DFT results

| crystal | system | method | remark | Ga 2p core-level shift (CLS) from the mean Ga binding energy in the pristine film [eV] |
|---|---|---|---|---|
| non-crystalline InGaZnO$_{4}$ | Ga atom (neighbours O at 1.79, 1.85 and 1.86 Å; H at 1.61 Å; nearest metal Zn at 2.97 Å; 1.61 Å from the defect) at an O vacancy holding one H (charge +1; as H on metal; the missing O was bonded to 2 Ga and 1 Zn; nearest metals Ga at 1.8 Å, Zn at 2.0 Å, Ga at 2.8 Å, In at 2.9 Å and In at 3.4 Å) | HSE06 ΔSCF on r2SCAN geometries | not checked against measurements; a learned potential made the glass; includes a lasting rearrangement of the glass; without the cell's charged background, about 0.2 eV higher per unit of positive charge | -0.12 |